At the HSE06-D3(BJ)//r²SCAN+rVV10 level, the reaction GeH3SiH3(g) + H* → SiH3* + GeH4(g) (exchange with a surface group; the two bonds swap partners) at a surface Ge atom next to Ge on hydrogen-covered Si(001) with a (2×1) reconstruction (A_cell = 2.36 nm²) (remark: not checked against measurements) shows an intrinsic activation energy (adsorbed state to transition state) of 2.26 eV, a saddle-point energy relative to the reactant asymptote of 1.74 eV, a backward activation energy from the adsorbed product complex of 2.37 eV and an overall barrier for reaction and desorption, taken as the largest uphill energy difference from any earlier to any later state of 2.26 eV.
According to r²SCAN+rVV10, the reaction Si-H* + HfI4 → Si-HfI3* + HI on Si(100) (2×1) reconstructed surface with every dimer atom capped by one H (in-plane cell area 1.18 nm²) (remark: this method missed its lab check on barriers) has a barrier height measured from the adsorbed state of 1.72 eV and a ΔE‡ relative to the separated reactants of 1.26 eV.
At the rev-vdW-DF2//r²SCAN+rVV10 level, the etch step (*O)Si(OH)3 + HCOOH(g) → *OH + Si(OCHO)(OH)3(g) (HCOOH breaking the last Si-O back bond; once the site has reacted with 2 H2O) on α-cristobalite SiO2(101) with 4.9 single silanols per nm² (1.63 nm² cell) (remark: r2SCAN+rVV10 missed its lab check on barriers) shows a barrier height ΔE‡ above the adsorbed pre-reaction complex of 1.78 eV, a saddle-point energy relative to the separated-reactant asymptote of 0.95 eV, a backward barrier from the surface-bound products of 1.26 eV and an overall reaction barrier, taken as the greatest climb from any state to a later one on the energy profile including desorption of 1.78 eV.
At the optB88-vdW//r²SCAN+rVV10 level, the reaction N-H* + AlEt3 → N-AlEt2* + C2H6 (AlEt3 = triethylaluminium) on amorphous Si3N4 with 4.3 NH2 and 4.3 NH per nm² (1.16 nm² cell) (remark: r2SCAN+rVV10 missed its lab check on barriers; its edge-sharing tetrahedra may be unusually reactive; one patch of a glass that a learned potential made; the slab has a lower form) shows a barrier height measured from the adsorbed state of 1.02 eV and a ΔE‡ relative to the separated reactants of -0.85 eV.
According to ωB97M-V//r²SCAN+rVV10, the etch step CHF3(g) → CHF2 (on 1 O) + F (on 1 Ga) (CHF3 breaking its C-F bond) on bare a-InGaZnO4 (1.16 nm² slab cell) (remark: not checked against measurements; a lower path may exist; one patch of a glass that a learned potential made) has a barrier height measured from the adsorbed state of 2.15 eV, a saddle-point energy relative to the separated reactants of 1.41 eV and a reverse activation energy of 3.38 eV.
At the HSE06-D3(BJ)//r²SCAN+rVV10 level, the reaction O-H* + MoCl5 → O-MoCl4* + HCl (first ligand exchange) on hydroxylated monoclinic HfO2(-111) surface with terminal and bridging OH densities of 2.3 and 2.3 nm⁻², respectively (in-plane supercell area 1.31 nm²) (remark: r2SCAN+rVV10 missed its lab check on barriers; a higher saddle may lie on the way; a lower path may exist; no saddle was found; other bonds change too) shows a reaction barrier referenced to the starting point of the path of 1.23 eV.
At the rev-vdW-DF2//r²SCAN+rVV10 level, the etch step *ReF5 + *F → ReF6(g) (the Re is an adatom, and takes F from the terrace) on Re(0001) with 8.6 F per nm² on its terrace (1.05 nm² cell) (remark: not checked against measurements) shows an activation energy barrier of 1.27 eV and a backward barrier from the adsorbed product state of 0.02 eV.
At the optB88-vdW//r²SCAN+rVV10 level, the reaction AcOH → OAc* + H* (by O-H scission; AcOH = acetic acid) on clean ruthenium (0001) surface (in-plane cell area 1.01 nm²) (remark: r2SCAN+rVV10 missed its lab check on barriers) shows a barrier height measured from the adsorbed state of 0.44 eV and a ΔE‡ relative to the separated reactants of -0.51 eV.
At the r²SCAN+rVV10 level, the etch step *Zr + *OH + HCl(g) → *Zr-Cl + H2O(g) (HCl turning OH into H2O; once the site has reacted with 1 HCl) on bare monoclinic ZrO2(-111) (1.33 nm² cell) (remark: not checked against measurements) shows a barrier height measured from the adsorbed state of 0.05 eV, a saddle-point energy relative to the separated reactants of -0.44 eV and a backward barrier from the adsorbed product state of 0.52 eV.
According to optB88-vdW//r²SCAN+rVV10, the reaction Ru(chd)(CO)3 → Ru(chd)(CO)2* + CO* (Ru(chd)(CO)3 = tricarbonyl(1,3-cyclohexadiene)ruthenium) at a full inhibitor layer of acetylacetone (enol) (bound by Hacac → C5H7O2* + ½ H2; 3.4 per nm²) on pristine (100) surface of TiN (in-plane cell area 1.78 nm²) (remark: not checked against measurements; from a constrained structure, not a true saddle; its electronic state is in doubt) has a barrier height measured from the adsorbed state of 3.37 eV.
At the r²SCAN+rVV10 level, the reaction AsH3(g) → AsH2* + H* (dissociative adsorption) at the two atoms of one dimer (bare Ge and bare Ge) on clean strained-Ge (001) surface (2×1, −3.0% in-plane strain) (in-plane supercell area 2.41 nm²) (remark: this method missed its lab check on barriers) shows a ΔE‡ (from the adsorbed state) of 0.76 eV, a ΔE_TS with reactants at infinite separation as reference of -0.07 eV and a reverse activation energy of 1.66 eV.
According to r²SCAN+rVV10, the reaction HfCl4 → HfCl3* + Cl* on amorphous Al2O3 with 7.2 F per nm² (1.11 nm² cell) (remark: this method missed its lab check on barriers; an unconfirmed saddle; includes a rearrangement of the surface; one patch of a glass that a learned potential made; the slab has a lower form) has a barrier height measured from the adsorbed state of 0.18 eV.
According to ωB97M-V//r²SCAN+rVV10, the reaction O-H* + MoF6 → O-MoF5* + HF on a-MoO3 with 4.1 OH/nm² (Mo native oxide model) (in-plane cell area 1.46 nm²) (remark: r2SCAN+rVV10 missed its lab check on barriers; a higher saddle may lie on the way; an unconfirmed saddle; one patch of a glass that a learned potential made) has a barrier height measured from the adsorbed state of 1.02 eV and a ΔE‡ relative to the separated reactants of 0.78 eV.
According to ωB97M-V//r²SCAN+rVV10, the reaction O-H* + Ru(chd)(CO)3 → O-Ru(CO)3(chd·H)* (Ru(chd)(CO)3 = tricarbonyl(1,3-cyclohexadiene)ruthenium) on amorphous TiO2 with 4.1 OH per nm² (1.46 nm² cell) (remark: r2SCAN+rVV10 missed its lab check on barriers; one patch of a glass that a learned potential made) has a barrier height measured from the adsorbed state of 0.88 eV and a ΔE‡ relative to the separated reactants of -0.08 eV.
At the HSE06-D3(BJ)//r²SCAN+rVV10 level, the reaction Cl* + H* → HCl(g) (recombinative desorption) at neighbouring atoms of two dimers in one row (Si-Cl and Si-H) on otherwise clean Si(001) 2×1 surface with one substitutional As atom dimerised with the first atom (in-plane supercell area 2.36 nm²) (remark: r2SCAN+rVV10 missed its lab check on barriers; the saddle may be that of another motion) shows a barrier height of 2.98 eV.
According to rev-vdW-DF2//r²SCAN+rVV10, the reaction PH3(g) + CH3* → PH2* + CH4(g) (exchange with a surface group; the molecule's H atom bonds to the surface group's C atom, and the rest of the molecule stays on the surface) at a surface Al atom on otherwise clean AlAs(110) surface (neighbouring As capped by H, 1.36 nm² simulation cell) (remark: not checked against measurements) has a ΔE‡ (from the adsorbed state) of 1.06 eV, a ΔE_TS with reactants at infinite separation as reference of 0.10 eV and a backward barrier from the adsorbed products of 0.88 eV.
According to HSE06-D3(BJ)//r²SCAN+rVV10 with a ωB97M-V cluster correction, the etch step (*C)3SiH + H2O(g) → (*C)3Si(OH) + H2(g) (H2O replacing H) on 4H-SiC(0001) slab whose top-layer Si atoms are each capped with a single H (A_cell = 0.98 nm²) (remark: r2SCAN+rVV10 missed its lab check on barriers; on the hexagonally stacked one of this polytype's two terraces) has a barrier height ΔE‡ above the adsorbed pre-reaction complex of 1.71 eV, a saddle-point energy relative to the separated-reactant asymptote of 1.60 eV and a backward barrier from the surface-bound products of 2.55 eV.
At the r²SCAN+rVV10 level, the reaction NMe2* + H* → HNMe2 (ligand's removal by adsorbed hydrogen; following HNMe2 → NMe2* + H*) on adsorbate-free Mo(110) (in-plane supercell area 1.12 nm²) (remark: not checked against measurements) shows a barrier height of 1.71 eV, a backward barrier from the adsorbed products of 0.85 eV and an energetic span of the reaction path, desorption included (largest rise from any state to a later one) of 2.31 eV.
At the HSE06-D3(BJ)//r²SCAN+rVV10 level, the ligand transfer Cl* + HCOOH → HCOO* + HCl, which hands HCOO to a top Zn atom (originally bonded to 4 Cl) on δ-ZnCl2 (100) slab (1.82 nm² slab cell) (remark: r2SCAN+rVV10 missed its lab check on barriers; a lower path may exist) shows a barrier height measured from the adsorbed state of 1.20 eV, a saddle-point energy relative to the separated reactants of 0.79 eV, a backward barrier from the adsorbed product state of 0.74 eV and an effective barrier including desorption, defined as the largest rise from any state to a later state of 1.20 eV.
According to r²SCAN+rVV10, the etch step *CoCl + *Cl → CoCl2(g) (the Co is an adatom, and takes Cl from the terrace) on Co(0001) with a terrace Cl coverage of 7.1 nm⁻² (0.84 nm² slab cell) (remark: not checked against measurements) has an activation energy barrier of 0.05 eV.